DFT results

Task: estimate the DFT (r2SCAN) result for Ga on Ge's site next to interstitial Li in diamond-cubic Ge (space group Fd-3m) (at the measured lattice, charge 0, atom: Ge with 3 Ge at 2.44 to 2.48 Å, 1 Ga at 2.47 Å and 1 Li at 2.78 Å, 2.5 Å from the defect).
Answer: Bader charge of Ge (ground state) -0.17 e and change in the Bader charge of Ge (from the perfect crystal) -0.17 e